Calculated properties

| Formula | Space group | Case | Method | Remark | Result |
|---|---|---|---|---|---|
| orthorhombic SrPb2Se3 | Immm | - | PBEsol | - | bulk modulus 51 GPa |
| monoclinic C14H8O2 | P21/c | - | LDA | - | hole mass (harmonic mean over directions) 4.119 m_e |
| orthorhombic ordered Sn0.5Ge0.5Se | Imma | - | HSE06 | - | computed band gap 0.00 eV |
| monoclinic C12H16ZnN2S8 | C2/m | - | LDA | doubtful | hole mass (harmonic mean over directions) 2.076 m_e |
| TaV5Rh2 | P-4m2 | +2% biaxial strain in the (001) plane | BEEF-vdW | doubtful: the average over energy may be far from the value at the Fermi level itself, and can even change the other way | density of states within about 0.2 eV of the Fermi level 0.893 states/eV per atom |
| cubic MnCu3Te4 | P-43m | - | PBEsol | - | volume 23.7 Å³ per atom |
| AuAsTe | C2/c | - | r2SCAN | - | hole mass (harmonic mean over directions) 0.237 m_e |
| trigonal Ni3RhPt2 | P3m1 | - | HSE06 | - | density of states within about 0.2 eV of the Fermi level 0.499 states/eV per atom; spin polarisation near the Fermi level -20.82 %; largest spin moment on one atom 1.234 μB |
| Mg3Cd2Zn3O8 | Cm | at 12 GPa | HSE06@PBE | - | computed band gap 2.10 eV |
| As4Te3S3 | Cm | - | r2SCAN+D3(BJ) | doubtful | hole mass (harmonic mean over directions) 0.675 m_e |
| TiAl3Cu12 | Fmm2 | -0.5% uniaxial strain along [100] | PBEsol | - | volume 12.1 Å³ per atom |
| rhombohedral PZO | R-3 | uniaxial strain ∥ [0001]: +1.5% | SevenNet-0 (machine-learned potential) | - | energy relative to the unstrained cell 0.140 meV/atom; uniaxial stress, positive in tension 0.135 GPa |